DFT results

We ran transition-state theory on HSE06-D3(BJ)//r2SCAN+rVV10 on the reaction [C4H10O2Si]H* + HfCp(NMe2)3 → [C4H10O2Si]Hf(C5H5)(NMe2)2* + HNMe2 (HfCp(NMe2)3 = (cyclopentadienyl)tris(dimethylamido)hafnium) at a full inhibitor layer of butyltrihydroxysilane (bound by Si(nBu)(OH)3 + H* → SiC4H11O2* + H2O; 2.8 per nm²), less one molecule per cell, on amorphous SiO2 with 4.1 OH per nm² (1.45 nm² cell, gas at 10 Pa) (remark: not checked against measurements; one patch of a glass that a learned potential made; the slab has a lower form; with estimated vibrations) and found that its log10(k_rev/s⁻¹) at 250 °C is 7.2 and its base-10 logarithm of the reactive sticking coefficient, 250 °C is 0.0. When a Zn atom (bonded to 4 O and 1 H; to 4 O without the defect; 1.93 Å from the defect) at an O vacancy holding one H (charge -1; as H on metal; the missing O was bonded to 2 In, 1 Ga and 1 Zn; nearest metals Ga at 1.8 Å, Zn at 1.9 Å, In at 2.3 Å, In at 3.5 Å and In at 3.6 Å) in amorphous InGaZnO4 quenched at 270 K/ps is calculated with r2SCAN meta-GGA (remark: not checked against measurements; a learned potential made the glass; metals trap two of the electrons, and in HSE06 such forms are almost never as stable as charge +1; includes a lasting rearrangement of the glass; without the cell's charged background, about 0.2 eV higher per unit of positive charge; with the core hole its sign may differ), the ΔE_B(Zn 1s, initial state) with respect to the pristine-film Zn average is 0.20 eV and the initial-state zinc 1s core-electron binding energy minus that of the same atom without the defect is 0.15 eV.